First-principles data

HISS predicts that tetragonal Ca₂Ag₈BiSb (P4̄m2) ([100]–[001] shear strain: +4.5%) has a calculated band gap of 0.0 eV. PET-MAD-S 1.6 (machine-learned potential) predicts that Ag3Cu5 (Cm) has a bulk modulus B of 117 GPa. DFT (r2SCAN) gives NbSiC2 (P3m1) a formation energy per atom of 0.0 eV/atom. PET-OMAD-S+D3(BJ) (machine-learned potential) predicts that monoclinic ordered InSe₀.₅S₀.₅ (P2₁/m) has an isotropic shear modulus μ (Hill approximation) of 16.85 GPa, a Hill-averaged Young's modulus of 43.52 GPa and a Poisson's ratio νH in the Hill approximation of 0.291. DFT-PBEsol predicts that In3Ga4BSb8 (P3m1) (-1.2% uniaxial strain along [11-20]) has an E(ε) − E(0) of 1.097 meV atom⁻¹ and a uniaxial stress (+ tensile, − compressive) of -0.835 GPa. DD-PBE0 gives 4H-ZnS (P6₃mc) a calculated Eg^dir of 3.357 eV and a median optical transition energy E_med of 7.487 eV. In experiments on it, the band gap is 3.85 eV (4H). DFT (LDA) predicts that monoclinic YFeC₂ (Cc) has a formation energy per atom of -0.4 eV/atom. PET-OMat-S (machine-learned potential) gives tetragonal Sc₅Al₃ (I4/mcm) a bulk modulus B of 65 GPa. r²SCAN+D3(BJ) predicts that rhombohedral GeSe₂ (R3̄m) has a mean atomic volume of 23 Å³ per atom. DFT (r2SCAN) gives cubic HgPd₂Ag (Fm3̄m) a formation energy per atom of -0.2 eV/atom. hybrid DFT (HSE06) predicts that Pd3ZnO6 (Cmmm) (-0.5% uniaxial strain along [010]) has a longest O–neighbour distance in the first coordination sphere of 2.160 Å and a mean strain normal to the load axis of 0.159 %. MACE-MPA-0 (machine-learned potential) gives trigonal LiGeBiTe₃ (P3m1) a bulk modulus B of 27 GPa. rev-vdW-DF2 predicts that monoclinic CuNb₂Se₆ (C2/m) has a density of electronic states g(E) within roughly 0.2 eV on either side of the Fermi level of 0.369 states/eV per atom. HSE12s predicts that tetragonal Zr₁₂Cu₃Ni (I4/mmm) has a mean atomic volume of 20 Å³ per atom. MS1 gives orthorhombic NbV₂Ge (Ama2) a density of electronic states g(E) within roughly 0.2 eV on either side of the Fermi level of 1.277 states/eV per atom. MACE-MPA-0 (machine-learned potential) gives rhombohedral YTaNi₂Sn₂ (R3m) a second-order elastic constant C44 of 57.47 GPa, a Poisson's ratio νH in the Hill approximation of 0.295, a speed of sound (longitudinal, polycrystalline) of 4.607 km s⁻¹, a transverse elastic wave velocity in the polycrystal of 2.485 km s⁻¹ and a θD from the mean sound velocity of 306.2 K. GW (G₀W₀@r²SCAN) gives SnSb2Te4 (R-3m) (-0.75% uniaxial strain along [1-100]) a calculated Eg^dir of 0.439 eV. PET-MAD-S 1.6 (machine-learned potential) gives monoclinic La₂SSe₂ (C2/m) a mean atomic volume of 33 Å³ per atom. DFT-PBEsol predicts that rhombohedral SrPdBr₆ (R3̄) has a calculated band gap of 0.8 eV. hybrid DFT (HSE06) predicts that orthorhombic ordered MnS₀.₅Te₀.₅ (Pmc2₁) (fixed Mg₂STe cell) has a max. atomic spin moment ms of 4.560 μB. MACE-MPA-0 (machine-learned potential) predicts that Pd5SnAs2 (Immm) has a formation energy per atom of -0.4 eV/atom. DFT-PBEsol gives CsKI2O6 (Pm) (+1.5% biaxial strain in the (001) plane) a mh* (harmonic average over directions) of 0.756 m₀, an E(ε) − E(0) of 1.106 meV atom⁻¹ and a mean in-plane stress σ∥ (positive = tensile) of 0.823 GPa. PBEsol+SOC gives monoclinic Rb₄RuO₄ (C2/m) a net spin moment of 0.2 μ_B/atom. evGW0@r²SCAN predicts that monoclinic Cd₆S₂SeTe₃ (Cm) (ε_biax = +2% in the (001) plane) has a calculated Eg^dir of 1.171 eV. vdW-DF3-opt2 predicts that trigonal La₂Au₆Al (P3̄m1) (remark: doubtful) has a density of electronic states g(E) within roughly 0.2 eV on either side of the Fermi level of 0.414 states/eV per atom. HLE17 gives tetragonal ordered AlP₀.₄As₀.₆ (I4̄m2) (under an applied pressure of 1 GPa) a median optical transition energy E_med of 5.361 eV. DFT (LDA) gives rhombohedral MoS₂ (R3̄m) a density of electronic states g(E) within roughly 0.2 eV on either side of the Fermi level of 0.481 states/eV per atom and a mean carrier speed at the Fermi energy of 3.301 10⁵ m/s. PET-MAD-S 1.6 (machine-learned potential) predicts that triclinic Rb₂GeBr₃Cl₂I (P1) (Cm configuration, 40% heteroatomic pairs) has an energy relative to the Cm ordering with 60% unlike pairs of -1.509 meV atom⁻¹. DFT-PBEsol gives rhombohedral VWO₂ (R3̄m) a mean atomic volume of 10 Å³ per atom. hybrid DFT (HSE06) gives tetragonal Pb₃Hg₂S₅ (I4/mmm) a formation energy per atom of -0.3 eV/atom. DFT (r2SCAN) gives tetragonal In₅AlP₂As₄ (P4mm) (+2% uniaxial deformation along [110], cell otherwise fixed) a calculated band gap of 0.0 eV. hybrid DFT (HSE06) gives hexagonal BeSe₂ (P6₃/mmc) (under an applied pressure of 2 GPa) a mean atomic volume of 18 Å³ per atom.